We ran optB88-vdW//rev-vdW-DF2 on the surface reaction CH3OH* → CH3O* + H* over Ru(10-15) at a chd coverage of 1.2 per nm² (1.69 nm² cell, chd: 1,3-cyclohexadiene) (remark: the same calculation in rev-vdW-DF2 missed its lab check on clean surfaces' barriers; the clean surface's cell may differ in width) and found that its change in transition-state energy from the clean surface, with both energies relative to the gas is 0.32 eV.

We ran r2SCAN+rVV10//rev-vdW-DF2 on the reaction NH3* → NH2* + H* on Rh(211) precovered with 1.7 hfac per nm² (1.78 nm² cell, hfac: hexafluoroacetylacetonate) (remark: the same calculation in rev-vdW-DF2 missed its lab check on clean surfaces' barriers; the layer has a lower arrangement that the search missed; the search may have missed a lower arrangement of the layer; the slab's lower magnetic state isn't used; the clean surface's cell may differ in width) and found that its change in transition-state energy from the clean surface, with both energies relative to the gas is -0.11 eV.

We ran RPBE//rev-vdW-DF2 on the dissociation of adsorbed CH3OH to adsorbed CH3O and H on Ir(111) with 3.1 preadsorbed acetylacetonate ligands per nm² (1.61 nm² cell, acac: acetylacetonate) (remark: the layer has a lower arrangement that the search missed; the layer rearranges into a higher form than its reference, and a lower one may exist; the search may have missed a lower arrangement of the layer; it binds differently on the clean surface; the clean surface's cell may differ in width) and found that its change in transition-state energy from the clean surface, with both energies relative to the gas is 0.72 eV.

When the breakup of surface-bound CH3OH into adsorbed CH3 and OH fragments on the (321) face of molybdenum already carrying 1.2 C6H6 per square nanometer (periodic surface cell of 1.67 square nanometres) is calculated with optB88-vdW//rev-vdW-DF2 (remark: the same calculation in rev-vdW-DF2 missed its lab check on clean surfaces' barriers; the clean surface's cell may differ in width), the change in transition-state energy from the clean surface, with both energies relative to the gas is 0.04 eV.